Simulation summary

| formula | system | functional | isotropic hyperfine parameter A_iso of ¹⁴N [MHz] | ¹⁴N anisotropic hyperfine constant b (A∥ = a + 2b) [MHz] | ¹⁴N nuclear quadrupole coupling constant [MHz] | spin-up minus spin-down electron count in the atom's Voronoi cell [electrons] |
|---|---|---|---|---|---|---|
| AlN | C atom occupying a N lattice site next to a C atom occupying a N lattice site (CN–CN), charge -1, spin 1/2, about Cs symmetry, nucleus: N with 4 Al at 1.88 to 1.92 Å, 3.08 Å from the atom with the most spin, mean of 2 alike | DD-PBE0 on HSE06 geometries | 3.70 | 1.27 | -0.05 | 0.023 |